Computed values

compound  case  theory  remark  result
Si(100)-(2×1):H with one H on each dimer atom  etch step H2O2(g) → H2O (near the surface, with no covalent bond to it) + O (on its neighbour Si and the site's own Si), with the surface's Si-Si (the named bond) parted (the first reaction of H2O2 near the Si-Si back bond of (*Si)2(*SiH)SiF), periodic surface cell, 1.18 nm² in area  HSE06-D3(BJ)//r2SCAN+rVV10  not checked against measurements  ΔE_ads before reaction (negative if bound) -0.35 eV; reaction energy referenced to the separated reactants -5.15 eV
otherwise hydrogen-terminated Si(001) 2x1 surface with rebonded SB-type steps  reaction SiHCl3(g) → SiHCl2* + Cl* (dissociative adsorption) at two neighbouring rebonded atoms at a step's foot (bare Ge and bare Ge), slab model with a 4.73 nm² lateral cell  HSE06-D3(BJ)//r2SCAN+rVV10  not checked against measurements  adsorption energy of the reactant before it reacts (negative values mean binding) -0.57 eV; energy of reaction, from isolated reactants to product -2.06 eV
clean Ge(001)-(2×1) surface, ε_xx = ε_yy = −3.0%  reaction SiH4(g) → SiH3* + H* (dissociative adsorption) at the two atoms of one dimer (bare Ge and bare Ge), slab model with a 2.41 nm² lateral cell  r2SCAN+rVV10  not checked against measurements  adsorption energy of the reactant before it reacts (negative values mean binding) -0.34 eV; energy of reaction, from isolated reactants to product -1.52 eV
a-SiO2 with 4.1 OH/nm²  reaction O-SiH(NMe2)2* + H2O → O-SiH(NMe2)(OH)* + HNMe2 (co-reactant's ligand exchange; following O-H* + SiH(NMe2)3 → O-SiH(NMe2)2* + HNMe2; the grafted Si is bonded to one O of the surface), slab model with a 1.45 nm² lateral cell  ωB97M-V//r2SCAN+rVV10 with a CCSD(T) cluster correction  not checked against measurements; one patch of a glass that a learned potential made  adsorption energy of the reactant before it reacts (negative values mean binding) -0.47 eV; net reaction energy including product desorption, from separated reactants to separated products -0.25 eV
(0001)-oriented β-Si3N4 covered by NH2 and NH species at respective areal densities of 6.0 and 6.0 per nm²  etch step (*N)2(*NH)SiF + HF(g) → (*N)2SiF2···*NH2 (HF adding across the Si-N back bond (to *NH); biaxially strained by +4%), simulation box with 1.62 nm² in-plane area  HSE06-D3(BJ)//r2SCAN+rVV10 with a ωB97M-V cluster correction  not checked against measurements  ΔE_ads prior to reaction (< 0 when bound) -0.67 eV; ΔE_rxn from isolated reactants to product 0.15 eV